polar Pca2₁ ZrO2 containing Ca on 6.25% of cation sites together with compensating O-site vacancies on 3.12% of O sites, (111) film, εxx = εyy = 0%, single SQS cell (Zr30Ca2O62) by r2SCAN+rVV10 (remark: not checked against measurements; the polar phase is strongly distorted) => lattice constant a 5.216 Å, lattice constant b 5.096 Å, lattice constant c 5.147 Å
rock salt-type GaN:Mg,Mo (6.25% Mg, 2.08% Mo, relative to all cations), zero stress, one Ga44Mg3MoN48 special quasirandom structure (SQS) by DFT (PBEsol) (remark: not checked against measurements) => lattice constant a 4.234 Å
polar Pca2₁ HfO2 containing Ba on 6.25% of cation sites together with compensating O-site vacancies on 3.12% of O sites, (111) film, εxx = εyy = -2%, single SQS cell (Hf30Ba2O62) by DFT (PBEsol) (remark: not checked against measurements) => lattice constant a 5.235 Å, lattice constant b 4.978 Å, lattice constant c 5.068 Å
Si3N4 (space group P31c), α-Si3N4-type structure by RPBE => lattice constant a 7.845 Å, lattice constant c 5.686 Å [experiment: a = 7.748, c = 5.618 Å (hexagonal, 298 K, hexagonal form with the longer c axis)]
superlattice of alternating (110) layers of perovskite BaTiO3 and BaSnO3, 2 and 2 cation planes in turn, stress-free, space group Pma2, pseudocubic axes a ≤ b by r2SCAN+rVV10 (remark: not checked against measurements) => lattice constant a 4.040 Å, lattice constant b 4.040 Å, lattice constant c 4.114 Å, volume per formula unit 67.15 Å³, mean bond angle at the anions that join octahedra 176.5 degrees
cubic zinc-blende GaN with 12.5% of the cations substituted by Li and 12.5% by Ta, zero stress, one Ga36Li6Ta6N48 special quasirandom structure (SQS) by DFT (PBEsol) (remark: not checked against measurements) => lattice constant a 4.546 Å
cubic zinc-blende Al0.67Sc0.33N with 2.08% of the cations substituted by Zn and 2.08% by Hf, zero stress, one Al30Sc16HfZnN48 special quasirandom structure (SQS) by DFT (r2SCAN) (remark: not checked against measurements) => lattice constant a 4.554 Å
h-BN-like ZnO with 4.17% Mn substitution on the cation sublattice, layers constrained to be planar, zero stress, one Zn46Mn2O48 special quasirandom structure (SQS) by DFT-LDA (remark: not checked against measurements) => lattice constant a 3.376 Å, lattice constant c 4.423 Å